Simulation summary

Crystal & Space group & Method & net magnetization [Bohr magnetons per atom] \\
\hline
Mn4FeCo10Si5 & R-3m & r²SCAN & 1.3 \\
Fe$_2$Rb$_7$O$_8$ & P2$_1$/c & r²SCAN+U & 0.4 \\
CoMgLa & P$\bar{6}$2m & r²SCAN & 0.0 \\
Zn$_3$Ni$_{12}$Hf & P4/mmm & r²SCAN & 0.3 \\
FeMgGe$_2$O$_6$ & C2/c & r²SCAN+U & 0.0 \\
rhombohedral CsNa$_{2}$PuI$_{6}$ & R3 & r²SCAN+rVV10 & 0.5 \\
Nb$_2$CuO$_6$ & P$\bar{1}$ & r²SCAN & 0.0 \\
RuCo$_2$ScC & P4/mmm & r²SCAN & 0.0 \\